Calculated properties

According to LAK on r2SCAN geometries, an O atom (bonded to 2 In and 1 Ga; 3.97 Å from the defect) at interstitial H (charge -1; as a hydroxyl; nearest metals Zn at 2.4 Å, In at 2.7 Å, Ga at 3.0 Å, Zn at 3.4 Å and Zn at 4.0 Å) in low-density a-InGaZnO<sub>4</sub> (ρ = 4.75 g/cm³) (remark: such values missed their lab check; a learned potential made the glass; metals trap two of the electrons, and in HSE06 such forms are almost never as stable as charge +1; includes a lasting rearrangement of the glass) has a ¹⁷O quadrupole coupling constant (C_Q) of 3.60 MHz.